Q: What does r²SCAN + spin-orbit coupling give for positive charge carriers (holes) in LiSr$_{3}$NbO$_{6}$ (space group R-3c)?
A: The highest power factor normalised by the relaxation time at 300 K is 16 ×10¹⁰ W/(m K² s), the highest power factor normalised by the relaxation time at 600 K is 23 ×10¹⁰ W/(m K² s) and the highest power factor normalised by the relaxation time at 900 K is 25 ×10¹⁰ W/(m K² s).